## ZrPbO3 [P4mm, no. 99]
HSE06@PBE results
calculated bandgap energy: 3.16 eV

## TiCdCSe [Pmm2, no. 25]
DFT-r2SCAN results
remark: doubtful: so small a gap may close between the k-points
calculated bandgap energy: 0.03 eV

## TiSi2C3 [P63mc]
DFT (LDA) results
calculated bandgap energy: 1.07 eV

## GeSb2S4, sheet, bilayer, one layer rotated by 180°, S directly above S
DFT-HSE06 results
calculated bandgap energy: 0.00 eV

## InSbSeTe2, sheet, two layers, turned 180°, Te over In
PBE+D3(BJ) results
remark: doubtful: the gap is so narrow that the bands may be crossed or inverted
calculated bandgap energy: 0.03 eV

## WSeTe, sheet, two layers, parallel, Te over Se
HSE06@PBE results
calculated bandgap energy: 1.33 eV

## SbNbC2, sheet, two layers, turned 180°, Sb over Sb
HSE03 results
calculated bandgap energy: 0.40 eV

## MoS2, sheet, bilayer, one layer rotated by 180°, S directly above Mo
DFT-HSE06 results
calculated bandgap energy: 1.78 eV